Calculated properties

4H-SiC (P63mc), Si on C's site next to Ti on Si's site, 4H polytype, charge 0, C3v symmetry; HSE06 at r2SCAN's lattice; average Si–Si bond length over 3 bonds to the defect Si 2.177 Å